r²SCAN+rVV10 predicts that ZrGeO4 [I41md] has a mean electron effective mass of 0.40 m_e.